First-principles data

O2 adsorbed on GaN(0001), with H on three in four of the top Ga atoms, coverage 0.95 per nm², reacted: O2H (with H from the surface, on Ga)
functional: ωB97M-V//r2SCAN+rVV10
remark: not checked against measurements; the slab has an unscreened polarization field; other products may be lower
reactive adsorption energy from the gas (negative if exothermic): -2.52 eV

MeOH adsorbed on bare amorphous HfO2, coverage 0.84 per nm², reacted: split into CH3O (on Hf) and H (on O), 1 O-H bond opened
functional: RPBE-D3//r2SCAN+rVV10
remark: not checked against measurements; one small patch, and a learned potential made the glass; other products may be lower
reactive adsorption energy from the gas (negative if exothermic): -1.88 eV